B2 YAu / DFT-r2SCAN / plasma energy 5.5 eV / root mean square Fermi speed 0.73 ×10⁶ m/s / coupling weighted logarithmic mean phonon energy 5.7 meV / coupling weighted root mean square phonon energy 8.7 meV / lambda times mean square phonon energy 45 meV² / phonon energy below which half of lambda lies 5.0 meV
Sc5Bi4Se (I4/mmm) / PBEsol + spin-orbit coupling / plasma energy 2.5 eV / root mean square Fermi speed 0.42 ×10⁶ m/s / states of both spins at Fermi level 0.34 per eV per atom / electron phonon coupling lambda 0.38 / transport electron phonon coupling 0.48 / phonon energy below which half of the transport coupling lies 9.2 meV